r2SCAN+rVV10 run on Y₆Sb₂Te₃S (C2/m) finished: states at the Fermi level per eV per atom of its element (Y 4d) = 0.50, states at the Fermi level per eV per atom of its element (Sb 5s) = 0.004, states at the Fermi level per eV per atom of its element (Sb 5p) = 0.053, states at the Fermi level per eV per atom of its element (Te 5s) = 0.004, states at the Fermi level per eV per atom of its element (Te 5p) = 0.057, states at the Fermi level per eV per atom of its element (S 3p) = 0.028
r2SCAN+U+rVV10 run on CuSbF5 (C2/c) finished: energy above hull = 46 meV/atom, density = 4.73 g/cm³, formation energy with spin-orbit coupling = -2.176 eV/atom
r2SCAN meta-GGA run on PrAu2In (Fm-3m) finished: interband ε2 (3 eV) = 8.5, interband ε2 (5 eV) = 6.2
r2SCAN meta-GGA run on Zr4Mo2C3P3 (C2/c) finished: volume = 15 Å³ per atom